First-principles data

formula, system, theory, remark, spin moment change Δms of the FM slab on coating [μB per molecule]
bare (111)-oriented nickel surface, "ordered monolayer of the sulfonic acid C12H26O3S (R-SO3H → RSO3* + ½ H2, R = dodecyl), 3.21 molecules/nm², 1 per cell", rev-vdW-DF2, not checked against measurements; uncertain by about 0.2 μB, 0.2
bare (0001)-oriented cobalt surface, "ordered monolayer of the phosphonic acid C6H6F9O3P (R-PO(OH)2 → RPO3H* + ½ H2, R = 1H,1H,2H,2H-perfluorohexyl), 3.81 molecules/nm², 2 per cell", BEEF-vdW on rev-vdW-DF2 geometries, not checked against measurements; uncertain by about 0.2 μB, -0.1